DFT results

We ran DFT (LDA) on AuGaMgSr [R3m, #160] (remark: doubtful) and found that its mean Fermi velocity ⟨vF⟩ is 4.708 10⁵ m/s.
When BCa2Cu [R3m, #160] is calculated with rev-vdW-DF2 (remark: doubtful), the mean Fermi velocity ⟨vF⟩ is 3.107 10⁵ m/s.
We ran TPSS on InZn [Fd-3m] (remark: doubtful) and found that its mean Fermi velocity ⟨vF⟩ is 13.10 10⁵ m/s.
When ScInAuAl [Pmmm] (on the lattice of ScInGaAl) is calculated with revTPSS (remark: doubtful), the mean Fermi velocity ⟨vF⟩ is 6.732 10⁵ m/s.
When Al2LaY [P4/mmm, #123] is calculated with HISS (remark: doubtful), the mean Fermi velocity ⟨vF⟩ is 5.758 10⁵ m/s.
We ran MS2 on AgRhSr2 [P4/mmm, #123] and found that its mean Fermi velocity ⟨vF⟩ is 4.999 10⁵ m/s.
We ran LAK on AlCuNi2 [P4/mmm, #123] (remark: doubtful) and found that its mean Fermi velocity ⟨vF⟩ is 4.544 10⁵ m/s.
When 1T-PdSe2 [P-3m1, #164] (at a pressure of 5 GPa) is calculated with rev-vdW-DF2 (remark: doubtful), the mean Fermi velocity ⟨vF⟩ is 5.737 10⁵ m/s.
When GaMoTa2 [P4/mmm, #123] is calculated with HSEsol (remark: doubtful), the mean Fermi velocity ⟨vF⟩ is 4.620 10⁵ m/s.
When PtRh [Pmmn, #59] is calculated with DFT-r2SCAN (remark: doubtful), the mean Fermi velocity ⟨vF⟩ is 3.334 10⁵ m/s.
We ran DFT-PBEsol on HfSi [P63/mmc, #194] (remark: doubtful) and found that its mean Fermi velocity ⟨vF⟩ is 5.033 10⁵ m/s.
When AgAuIn2 [P4/mmm, #123] (at a pressure of 10 GPa) is calculated with DFT-HSE06 (remark: doubtful), the mean Fermi velocity ⟨vF⟩ is 11.53 10⁵ m/s.
We ran DFT-HSE06 on MgTiZr2 [P4/mmm, #123] (remark: doubtful) and found that its mean Fermi velocity ⟨vF⟩ is 2.750 10⁵ m/s.
We ran r²SCAN+SOC on Cu2PdSr [R-3m, #166] (with the lattice vectors of SrAgCu2) and found that its mean Fermi velocity ⟨vF⟩ is 6.796 10⁵ m/s.
When Mg2LiNi [P4/mmm] (on the lattice of Mg2PdNi) is calculated with DFT (LDA) (remark: doubtful), the mean Fermi velocity ⟨vF⟩ is 6.523 10⁵ m/s.
We ran DFT (LDA) on L12 Ni3Ge [Pm-3m] (-3% biaxial strain in the (111) plane) and found that its mean Fermi velocity ⟨vF⟩ is 1.600 10⁵ m/s, its energy relative to the unstrained structure is 30.91 meV/atom and its average in-plane stress (σxx + σyy)/2 (tensile > 0) is -16.81 GPa.
When NiAs-type ScTe is calculated with LAK (remark: doubtful), the mean Fermi velocity ⟨vF⟩ is 3.092 10⁵ m/s.
When AgIn2 [P4/mmm, #123] is calculated with LAK (remark: doubtful), the mean Fermi velocity ⟨vF⟩ is 10.47 10⁵ m/s.
We ran DFT (LDA) on Zr3In [Pmmm] (remark: doubtful) and found that its mean Fermi velocity ⟨vF⟩ is 2.713 10⁵ m/s.
When Au2InZr [Pmmm, #47] is calculated with DFT-PBEsol (remark: doubtful), the mean Fermi velocity ⟨vF⟩ is 5.736 10⁵ m/s.
We ran HISS+SOC on Pt2W [I4/mmm, #139] (remark: doubtful) and found that its mean Fermi velocity ⟨vF⟩ is 3.346 10⁵ m/s.
We ran rev-vdW-DF2 on GeIr2Zn [P4/mmm, #123] (remark: doubtful) and found that its mean Fermi velocity ⟨vF⟩ is 3.539 10⁵ m/s.
We ran DFT-PBEsol on BaMg3 [Pmmm, #47] (remark: doubtful) and found that its mean Fermi velocity ⟨vF⟩ is 4.486 10⁵ m/s.
We ran DFT-HSE06 on Al [I4/mmm, #139] (remark: doubtful) and found that its mean Fermi velocity ⟨vF⟩ is 17.87 10⁵ m/s.